Q: What does r²SCAN give for LaNiSi2 in Cmmm, No. 65?
A: The colour CIELAB (L*) is 78, the colour CIELAB (a*) is -1, the colour CIELAB (b*) is 7 and the colour CIELAB (C*) is 7.

Q: What does r²SCAN give for La3Ag4Si4 in Immm, No. 71?
A: The colour CIELAB (L*) is 75, the colour CIELAB (a*) is -1, the colour CIELAB (b*) is -3 and the colour CIELAB (C*) is 3.

Q: What does r²SCAN give for Ho3Ni6Al2 in Im-3m, No. 229?
A: The colour CIELAB (L*) is 85, the colour CIELAB (a*) is -1, the colour CIELAB (b*) is 11 and the colour CIELAB (C*) is 11.

Q: What does r²SCAN give for LaRhBi in Pnma, No. 62?
A: The colour CIELAB (L*) is 72, the colour CIELAB (a*) is -3, the colour CIELAB (b*) is -1 and the colour CIELAB (C*) is 3.

Task: estimate the r²SCAN result for ScNbCo2 in P4/mmm, No. 123.
Answer: colour CIELAB (L*) 77, colour CIELAB (a*) 0.00, colour CIELAB (b*) -1 and colour CIELAB (C*) 1

Task: estimate the r²SCAN result for Au5In in R32, No. 155.
Answer: colour CIELAB (L*) 90, colour CIELAB (a*) 2, colour CIELAB (b*) 18 and colour CIELAB (C*) 18

Q: What does r²SCAN give for Y3Ir9Sn3Si2 in P-62m, No. 189?
A: The colour CIELAB (L*) is 78, the colour CIELAB (a*) is 1, the colour CIELAB (b*) is 6 and the colour CIELAB (C*) is 6.

Task: estimate the r²SCAN result for La3Mg2Ge4 in C2/m, No. 12.
Answer: colour CIELAB (L*) 76, colour CIELAB (a*) 0.00, colour CIELAB (b*) -2 and colour CIELAB (C*) 2

Q: What does r²SCAN give for La2Ru2In3 in P-1, No. 2?
A: The colour CIELAB (L*) is 77, the colour CIELAB (a*) is 0.00, the colour CIELAB (b*) is 2 and the colour CIELAB (C*) is 2.

Q: What does r²SCAN give for Ba4SrAl5Sn in P-6m2, No. 187?
A: The colour CIELAB (L*) is 76, the colour CIELAB (a*) is 0.00, the colour CIELAB (b*) is 3 and the colour CIELAB (C*) is 3.

Q: What does r²SCAN give for HfNbSi in I4/mmm, No. 139?
A: The colour CIELAB (L*) is 79, the colour CIELAB (a*) is -2, the colour CIELAB (b*) is 4 and the colour CIELAB (C*) is 4.

Q: What does r²SCAN give for Ca2YPt2 in P4/mbm, No. 127?
A: The colour CIELAB (L*) is 75, the colour CIELAB (a*) is 4, the colour CIELAB (b*) is 4 and the colour CIELAB (C*) is 6.

Q: What does r²SCAN give for TiRuIrIn in F-43m, No. 216?
A: The colour CIELAB (L*) is 77, the colour CIELAB (a*) is 6, the colour CIELAB (b*) is -4 and the colour CIELAB (C*) is 7.

Task: estimate the r²SCAN result for HfNbV4 in F-43m, No. 216.
Answer: colour CIELAB (L*) 84, colour CIELAB (a*) -3, colour CIELAB (b*) 1 and colour CIELAB (C*) 3

Task: estimate the r²SCAN result for ScAu2Al in P63/mmc, No. 194.
Answer: colour CIELAB (L*) 72, colour CIELAB (a*) 2, colour CIELAB (b*) -4 and colour CIELAB (C*) 5

Task: estimate the r2SCAN+rVV10 result for La5GeS5 in C2/m, No. 12.
Answer: colour CIELAB (L*) 51, colour CIELAB (a*) 3, colour CIELAB (b*) -4 and colour CIELAB (C*) 5